Simulation summary

Q: What does HSE give for O vacancy with added N near the amorphous La2O3/amorphous SiO2 interface (1.8 Å from interface 1 on the amorphous La2O3 side) (remark: one site in one model)?
A: The spin-only total magnetic moment of the supercell, charge state -1 is 0.00 Bohr magnetons, the length of the shortest bond formed by the N atom, with La, charge state -1 is 2.273 Å and the IAO partial charge on N (charge state -1) is -0.79 e.

Q: What does r2SCAN ΔSCF on HSE06 geometries give for an O atom (bonded to 4 Hf at 2.14 to 2.31 Å; 2.3 Å from the defect's centre; 5.2 Å into the monoclinic HfO2 from the interface) at an O vacancy (charge +1; spin moment 1 μB; 5.9 Å into the monoclinic HfO2 from the interface) in a stack of interface model of monoclinic HfO2(001) on a-SiO2 (remark: atoms' shifts narrowly missed their lab check; one small model of the interface; the mean of any spin-split line)?
A: The O 1s core-level shift (CLS) referenced to the mean binding energy within the m-HfO2 in the absence of the defect is 0.71 eV.

Q: What does optB88-vdW//rev-vdW-DF2 give for the reaction Ta((CH3)3CN)(HN(CH3)2)(N(CH3)2)(NH2)* → Ta((CH3)3CN)(N(CH3)2)(NH2)* + HN(CH3)2* on N-terminated ε-TaN(10-11) (remark: the same calculation in rev-vdW-DF2 missed its lab check)?
A: The forward activation barrier from the adsorbed reactant is 0.59 eV.

Task: estimate the rev-vdW-DF2 result for substitutional Ir on the Si site 3.1 Å below the Ni-terminated δ-Ni2Si(100) surface (b < a < c setting) (remark: this method missed its lab check on pure metals; a whole plane shifted sideways, so it may depend on the slab's size).
Answer: solute segregation energy (zero at the corresponding site 3.5 Å deep, negative where this site is more stable) -0.09 eV

Task: estimate the rev-vdW-DF2 result for cleavage of the bond between Hf and N(CH3)2 in CpHf(N(CH3)2)2* yielding CpHf(N(CH3)2)* + N(CH3)2* on the Hf/N-terminated HfN(100) slab (remark: this method missed its lab check).
Answer: forward activation barrier from the adsorbed reactant 0.91 eV

Task: estimate the r²SCAN result for TiSi2 (titanium disilicide) (space group P6_222) (C40 structure, uniaxial tension along [2-1-10], all other stress components relaxed).
Answer: transverse strain along [0001] at 1% tensile strain -0.1 %, transverse strain along [0001] at 2.5% tensile strain -0.2 %, transverse strain along [0001] at 5% tensile strain -0.5 %, transverse strain along [0001] at 7.5% tensile strain -0.7 %, transverse strain along [0001] at 10% tensile strain -1.0 % and transverse strain along [0001] at 12.5% tensile strain -1.3 %

Q: What does ωB97X-D3(BJ) give for an intermediate of the gas-phase silylation Ir(acac)(CO)2 + Si2Cl6 → Ir(SiCl3)(CO)2 + SiCl3OC(CH3)(CHC(CH3)(O)) (singlet, whose only reacting bonds are the old Ir-O and the new Ir-Si, off the path; acac: acetylacetonate)?
A: The relative entropy at 298 K and 1 bar (vs. separated reactants) is -188.1 J/(mol K), the d(Ir–Si) of the additional bond between the reactants is 2.33 Å, the Mayer bond order of the additional Ir–Si bond between the two reactants is 0.90 and the Σq_Hirshfeld (atoms of reactant 1) is 0.27 e.

Q: What does r²SCAN give for an interstitial H atom paired with Ta replacing Hf in HfZrO4 (HZO) (space group Pc) (alloy with ordered site occupancies, energetically preferred defect structure taken separately for each charge) (remark: not checked against measurements)?
A: The lowest principal value of the force dipole tensor at defect charge q = 0 (positive when it dilates the crystal) is -3.7 eV, the second-largest principal component of the elastic dipole tensor for charge state 0 (positive if the defect expands the lattice) is -0.4 eV and the maximum eigenvalue of the elastic dipole tensor P_ij for q = 0 (positive = expansive) is 0.7 eV.

Task: estimate the ωB97M-V/SMD//B3LYP-D4 result for the aqueous ScCl2(H2O)-NHSc(OH)2(H2O) + HF2⁻ reaction (Sc–N cleavage, ScN cluster model) (3 additional explicit H₂O, etchant at 1 mol L⁻¹, path starting with binding of the new group at the metal center) (remark: this method missed its lab check; no saddle was found, so a constrained structure stands in for it; includes the metal's uptake of water; the metal may hold too few waters; forms with a further bridge, which can be much lower, were left out).
Answer: ΔG(isolated reactants → TS3) at 25 °C with Sc-N bond breaking and H transfer in TS3 -112.1 kJ mol⁻¹

Q: What does r2SCAN + one-dimensional multiphonon theory with HSE06 coupling give for a Si-on-C antisite paired with Mg replacing Si in 4H-silicon carbide (Si at the h site, C at the k site, total moment 1 μB for q = +1 and 0 μB for q = 0, metastable geometry for q = 0) (remark: it has rearranged away from the named sites; one charge is never the lowest (negative U); near or past the s-wave limit, so it only shows fast capture; depends on where the coupling is taken; such values missed their lab check badly, and real capture can be far faster)?
A: The direct nonradiative multiphonon hole capture cross section at room temperature, initial charge state 0 is 9.1e-14 cm².

Q: What does HSE06-D3//r2SCAN+rVV10 give for N2H4 adsorbed at aminated monoclinic HfO2(001) (bridging NH2: 3.8 nm⁻², bridging OH: 3.8 nm⁻²) (0.95 intact molecules per nm²) (remark: not checked against measurements; the surface is metastable, as it has a lower form)?
A: The binding energy to the surface (negative if bound) is -1.14 eV.

Q: What does r²SCAN give for a N monovacancy paired with Al replacing Ga in wurtzite gallium nitride (total magnetic moment 0 μB for q = +3 and 1 μB for q = +2) (remark: one charge is never the lowest (negative U); the pair isn't bound at some charges; such energies were too low in their lab check)?
A: The vertical photoluminescence energy for electron capture at charge +3 is 1.38 eV and the vertical excitation energy from the VBM to the defect level, initial charge state +3 is 0.99 eV.